DFT results

* Zr₄InC₂S(11-20) [P-6m2], 8.4 Å slab: WC DOS near EF (about ±0.2 eV) 0.596 states/eV per atom
* SrCaAg₂ intermetallic, (110) surface slab, about 11 Å thick, with yttrium in place of the outermost calcium: HSE06 (remark: doubtful) DOS near EF (about ±0.2 eV) 0.641 states/eV per atom
* CaIn3Bi2 [C2/c], (001) surface, 17.9 Å film: HSE12 (remark: doubtful: the cells may differ in a second way, such as a distortion that only some of them made, so their differences needn't come from the stated change) DOS near EF (about ±0.2 eV) 0.341 states/eV per atom
* Zr₂PbC MAX phase(11-20), 5.1 Å slab: HSE06 (remark: doubtful) DOS near EF (about ±0.2 eV) 0.483 states/eV per atom
* TaCu₂Al intermetallic [P4/mmm], (1 1 0) slab, 8.1 Å slab: HSE06 (remark: doubtful) DOS near EF (about ±0.2 eV) 0.377 states/eV per atom
* Pt2Ga2Al [P-3m1], (10-10) surface, 11.0 Å film: r2SCAN+SOC DOS near EF (about ±0.2 eV) 0.306 states/eV per atom
* CaRuGa₂ intermetallic [Pnma], (0 0 1) slab, 8.8 Å slab: HSE06 DOS near EF (about ±0.2 eV) 0.439 states/eV per atom
* yttrium cobalt silicide YCoSi [P4/nmm], (1 0 0) slab, 9.8 Å slab: r2SCAN+rVV10 DOS near EF (about ±0.2 eV) 0.539 states/eV per atom
* lanthanum cobalt aluminum silicide La₃CoAl₃Si₂ [P-62m], (10-10) slab, 6.1 Å slab: r²SCAN DOS near EF (about ±0.2 eV) 0.747 states/eV per atom
* Fe₂IrRh₆ intermetallic [C2/m]: GGA-PBEsol DOS near EF (about ±0.2 eV) 1.218 states/eV per atom, spin polarisation in the vicinity of the Fermi level 20.70 %, maximum spin magnetic moment on a single atom 2.665 Bohr magnetons
* ScRu₄Sn₃ intermetallic [I4/mmm]: GGA-PBEsol DOS near EF (about ±0.2 eV) 0.206 states/eV per atom, modulus of rigidity (Hill average) 101.9 GPa, isotropic Young's modulus in the Voigt–Reuss–Hill (VRH) scheme 260.5 GPa, elastic constant C11 333.1 GPa, elastic constant C12 129.7 GPa, elastic constant C13 125.6 GPa
* MgIrZn₂ intermetallic [I4/mmm], (1 0 0) slab, 5.7 Å slab: r2SCAN+SOC (remark: doubtful) DOS near EF (about ±0.2 eV) 0.430 states/eV per atom
* La₂Ir₂Cu intermetallic [Immm], (1 0 0) slab, 6.4 Å slab: r²SCAN (remark: doubtful) DOS near EF (about ±0.2 eV) 0.675 states/eV per atom
* Sc₂ZnAl₂ intermetallic [P4/mbm], (1 0 0) slab, 9.8 Å slab: r²SCAN DOS near EF (about ±0.2 eV) 0.814 states/eV per atom
* BiSb₃Te₆(1 0 0) [Imm2], 8.7 Å slab: HSE06 (remark: doubtful) DOS near EF (about ±0.2 eV) 0.267 states/eV per atom
* MoNi₃ intermetallic [P6₃/mmc], (10-10) slab, 13.0 Å slab: GGA-PBEsol DOS near EF (about ±0.2 eV) 0.945 states/eV per atom
* Ag₂Cu₃Al intermetallic [P2/m], (1 1 0) slab, 9.4 Å slab: HSE12 DOS near EF (about ±0.2 eV) 0.247 states/eV per atom
* NiGe4 [P4/nbm], (001) surface, 10.4 Å film: LDA DOS near EF (about ±0.2 eV) 0.370 states/eV per atom
* chromium zirconium sulfide Cr₂ZrS₄, (001) surface slab, ~11 Å thick, indexed on the ordered crystal's axes, outermost S replaced by Te: GGA-PBEsol DOS near EF (about ±0.2 eV) 0.536 states/eV per atom, spin polarisation in the vicinity of the Fermi level 12.20 %, maximum spin magnetic moment on a single atom 1.588 Bohr magnetons
* FeCo₃ intermetallic [P-3m1], (10-10) slab, 6.4 Å slab: HSE06 DOS near EF (about ±0.2 eV) 0.318 states/eV per atom, spin polarisation in the vicinity of the Fermi level -24.22 %, maximum spin magnetic moment on a single atom 3.305 Bohr magnetons
* TiSTe [R-3m]: MS-PBEl DOS near EF (about ±0.2 eV) 0.360 states/eV per atom
* Ag₂In₃ intermetallic [C2/m], (1 0 0) slab, 9.0 Å slab: optB88-vdW DOS near EF (about ±0.2 eV) 0.481 states/eV per atom
* Ta2NbGa2 [P4/mbm], (100) surface, 13.7 Å film: WC DOS near EF (about ±0.2 eV) 0.612 states/eV per atom
* scandium zirconium nitride ScZr₄N₅ [I4/m], (1 1 0) slab, 15.2 Å slab: GGA-PBEsol DOS near EF (about ±0.2 eV) 0.299 states/eV per atom
* Ti3V2C5, (010) film, about 8 Å thick, with Cr for the outermost Ti: MVS DOS near EF (about ±0.2 eV) 0.467 states/eV per atom, spin polarisation in the vicinity of the Fermi level 43.03 %
* Ag₈Cu intermetallic [R-3], (0001) slab, 13.8 Å slab: LDA DOS near EF (about ±0.2 eV) 0.316 states/eV per atom
* Pd₂Cu₂Sn intermetallic [C2/m], (1 0 0) slab, 12.6 Å slab: optB88-vdW DOS near EF (about ±0.2 eV) 0.391 states/eV per atom
* YRu4P2 [P42/mnm], (001) surface, 7.5 Å film: r2SCAN-L DOS near EF (about ±0.2 eV) 1.056 states/eV per atom
* NiCu₅ intermetallic [C2/m], (1 0 0) slab, 3.8 Å slab: GGA-PBEsol DOS near EF (about ±0.2 eV) 0.494 states/eV per atom
* Ba2TaO4 [I4/mmm], (001) surface, 19.9 Å film: GGA-PBEsol DOS near EF (about ±0.2 eV) 0.349 states/eV per atom
* vanadium tungsten nitride V₃W₃N₄ [P4mm], (1 1 0) slab, 6.1 Å slab: r²SCAN DOS near EF (about ±0.2 eV) 0.592 states/eV per atom
* strontium iridium nickel oxide Sr₂IrNiO₆ [I4/m], (1 0 0) slab, 8.2 Å slab: LDA DOS near EF (about ±0.2 eV) 0.811 states/eV per atom, spin polarisation in the vicinity of the Fermi level 4.02 %, maximum spin magnetic moment on a single atom 1.214 Bohr magnetons